{"compound": "InNiLi2", "space_group": "F-43m, no. 216", "system": "-2.4% equibiaxial strain in (111)", "method": "DFT (LDA)", "density of states within about 0.2 eV of the Fermi level [states/eV per atom]": 0.434, "mean Fermi velocity [10⁵ m/s]": 7.113, "energy relative to the unstrained cell [meV/atom]": 7.930, "mean in-plane stress, positive in tension [GPa]": -4.032}
{"compound": "AlBN2", "space_group": "P-6m2, no. 187", "method": "DFT (LDA)", "volume [Å³/atom]": 11.9}